[optB88-vdW//r2SCAN+rVV10] bare Mo(110), reaction Ru(tmm)(CO)3 → Ru(tmm)(CO)3* (between the inhibitors; Ru(tmm)(CO)3 = tricarbonyl(trimethylenemethane)ruthenium) at a full inhibitor layer of ethanol (bound by EtOH → C2H5O* + ½ H2; 5.9 per nm²), less one molecule per cell,, 1.54 nm² cell (remark: not checked against measurements; the inhibitors move aside, over an unknown barrier; the reference layer relaxed to a lower form): reaction energy from the separated reactants to the adsorbed products = -3.19 eV
[optB88-vdW//rev-vdW-DF2] surface reaction CCHCHCCHCC_ads → CHCHC_ads + CCHCC_ads over Ru(10-15) (remark: not checked against measurements): Δ_rE for separately adsorbed species = 0.16 eV
[r2SCAN+rVV10] amorphous SiO2 surface with an OH density of 4.1 nm⁻², reaction O-[C5H15N2Si]* + HfCl4 → O-HfCl3* + [C5H15N2Si]Cl at a full inhibitor layer of tris(dimethylamino)(methyl)silane (bound by SiMe(NMe2)3 + H* → SiC5H15N2* + C2H7N; 1.4 per nm²), surface cell area 1.45 nm² (remark: not checked against measurements; one patch of a glass that a learned potential made; other bonds change too; the slab has a lower form): reaction energy from the separated reactants to the adsorbed products = -0.93 eV, reaction energy including product desorption, relative to the separated reactants = -0.22 eV